Compound, Method, Remark, Static dielectric constant
amorphous As27Se65S8, r2SCAN meta-GGA, a learned potential made the glass, 9.88
amorphous La57Zr29Hf14 oxide, r2SCAN meta-GGA, a learned potential made the glass, 23.9
a-La0.49Hf0.3Y0.21O1.1N0.367, r2SCAN meta-GGA, a learned potential made the glass, 23.4
amorphous 96.9SiO2-3.1B2O3 (mol%), r2SCAN meta-GGA, a learned potential made the glass, 3.73
amorphous Ta52Si32Hf16 oxide, r2SCAN meta-GGA, a learned potential made the glass, 11.7
amorphous 75.7GeO2-8.1Ta2O5-16.2TiO2 (mol%), r2SCAN meta-GGA, a learned potential made the glass, 8.35
a-Ge28Se53S19, r2SCAN meta-GGA, a learned potential made the glass, 7.14
amorphous 81GeO2-19SiO2 (mol%), r2SCAN meta-GGA, a learned potential made the glass, 5.46
a-Ge43As26Te31, r2SCAN meta-GGA, a learned potential made the glass, 28.4
amorphous 71Al2O3-29Nb2O5 (mol%), r2SCAN meta-GGA, a learned potential made the glass, 12.6
amorphous 41.8La2O3-58.2ZrO2 (mol%), r2SCAN meta-GGA, a learned potential made the glass, 24.9
amorphous 84HfO2-10.5Ta2O5-5.5ZrO2 (mol%), r2SCAN meta-GGA, a learned potential made the glass, 19.0
amorphous Nb57Ti43 oxide, r2SCAN meta-GGA, a learned potential made the glass, 27.6
amorphous Hf75Ta15Al10 oxide, r2SCAN meta-GGA, a learned potential made the glass, 18.8
a-Si44Se56, r2SCAN meta-GGA, a learned potential made the glass, 6.97
amorphous 29.9In2O3·41.6ZnO·28.6SnO2, r2SCAN meta-GGA, a learned potential made the glass, 15.6
a-Hf0.77Al0.23O1.394N0.327, r2SCAN meta-GGA, a learned potential made the glass, 18.3
a-B0.64Si0.36O1.307N0.249, r2SCAN meta-GGA, a learned potential made the glass, 4.07
amorphous 35.1In2O3·64.9SnO2, r2SCAN meta-GGA, a learned potential made the glass, 15.8
amorphous 52SnO2-32ZnO-16WO3 (mol%), r2SCAN meta-GGA, a learned potential made the glass, 15.2
amorphous 45.9Ga2O3-18In2O3-19.7SiO2-16.4WO3 (mol%), r2SCAN meta-GGA, a learned potential made the glass, 11.7
a-As23Si7Se70, r2SCAN meta-GGA, a learned potential made the glass, 8.52
amorphous 53.2ZnO-40.4SnO2-6.4Ga2O3 (mol%), r2SCAN meta-GGA, a learned potential made the glass, 13.9
amorphous 35.1In2O3-33.8ZnO-17.6ZrO2-13.5GeO2 (mol%), r2SCAN meta-GGA, a learned potential made the glass, 16.3
amorphous 78ZnO-22Ga2O3 (mol%), r2SCAN meta-GGA, a learned potential made the glass, 12.3
a-As34Ge27Se39, r2SCAN meta-GGA, a learned potential made the glass, 14.4
amorphous 64.3SiO2-17P2O5-18.7TiO2 (mol%), r2SCAN meta-GGA, a learned potential made the glass, 5.72
amorphous 64TiO2-36ZrO2 (mol%), r2SCAN meta-GGA, a learned potential made the glass, 28.4
a-Sb19Ge13Se40Te28, r2SCAN meta-GGA, a learned potential made the glass, 21.1
amorphous La58Hf42 oxynitride with 30% N, r2SCAN meta-GGA, a learned potential made the glass, 25.6
a-La0.54Hf0.24Al0.22O0.679N0.627, r2SCAN meta-GGA, a learned potential made the glass, 24.9
a-Si0.83Sr0.17O0.22N1.073, r2SCAN meta-GGA, a learned potential made the glass, 9.46